{"formula": "TaSbO5", "sg": "P4/n", "xc": "HSE06", "calculated E_gap [eV]": 4.06}
{"formula": "Rb₂InBiI₆ (rubidium indium bismuth iodide)", "sg": "R3, #146", "case": "at 1 GPa", "xc": "HSE06", "calculated E_gap [eV]": 1.28}